formula, system, theory, remark, ionisation constant pKa at 25 °C
the aqueous equilibrium [Ga(H2O)6]³⁺ ⇌ [Ga(OH)(H2O)5]²⁺ + H⁺, -, PBE0-D3(BJ)/SMD//B3LYP-D4 with 12 explicit outer waters, the same calculation in ωB97M-V/SMD missed its lab check; the method's mean absolute error on like measurements is 2.2 log units; a structure keeps a stray imaginary mode, 0.6
"dissociation of [Fe(C2H6O7P2)(H2O)5]⁺ into [Fe(C2H6O7P2)(OH)(H2O)3], H2O and H⁺ in water", "ligand, in any protonation state: 1-hydroxyethane-1,1-diphosphonate", PBE0-D3(BJ)/SMD//B3LYP-D4 with 12 explicit outer waters, the same calculation in ωB97M-V/SMD missed its lab check; the method's mean absolute error on like measurements is 2.2 log units, 1.8
the aqueous equilibrium [Ru(C2H3O2)(H2O)5]²⁺ ⇌ [Ru(C2H3O2)(OH)(H2O)4]⁺ + H⁺, "ligand, in any protonation state: acetate", r²SCAN-D4/SMD//B3LYP-D4 with 12 explicit outer waters, the same calculation in ωB97M-V/SMD missed its lab check; the method's mean absolute error on like measurements is 2.6 log units; a structure keeps a stray imaginary mode, 0.5
H⁺ dissociation from aqueous [SbF(OH)5]⁻ to form [SbOF(OH)4]²⁻, -, ωB97M-V/SMD//B3LYP-D4 with 12 explicit outer waters plus a DLPNO-CCSD(T) correction found without them, the same calculation in ωB97M-V/SMD missed its lab check; the method's mean absolute error on like measurements is 1.9 log units, 12.5
the aqueous equilibrium [Al(C3H3O4)(H2O)4]²⁺ ⇌ [Al(C3H2O4)(H2O)4]⁺ + H⁺, "ligand, in any protonation state: malonate", LC-ωPBE-D3(BJ)/SMD//B3LYP-D4 with no outer waters and a literature proton hydration energy, the same calculation in ωB97M-V/SMD missed its lab check; the method's mean absolute error on like measurements is 4.1 log units, -4.2
[Zn(SO4)(H2O)5] = [Zn(SO4)(OH)(H2O)4]⁻ + H⁺ in aqueous solution, "ligand, in any protonation state: sulfate", r²SCAN-D4/SMD//B3LYP-D4 with no outer waters and a literature proton hydration energy, the same calculation in ωB97M-V/SMD missed its lab check; the method's mean absolute error on like measurements is 4.0 log units, 11.7
[Zr(C2H3O2)(OH)3(H2O)2] = [Zr(C2H3O2)(OH)4(H2O)]⁻ + H⁺ in aqueous solution, "ligand, in any protonation state: acetate", ωB97M-V/SMD//B3LYP-D4 with 12 explicit outer waters plus a DLPNO-CCSD(T) correction found without them, the same calculation in ωB97M-V/SMD missed its lab check; the method's mean absolute error on like measurements is 1.9 log units, 7.6
reaction [In(NH3)2(H2O)4]³⁺ ⇌ [In(NH3)2(OH)(H2O)3]²⁺ + H⁺ in aqueous solution, -, DLPNO-CCSD(T)/CBS//B3LYP-D4 plus ωB97M-V/SMD solvation with no outer waters and a literature proton hydration energy, the same calculation in ωB97M-V/SMD missed its lab check; the method's mean absolute error on like measurements is 4.4 log units, 1.0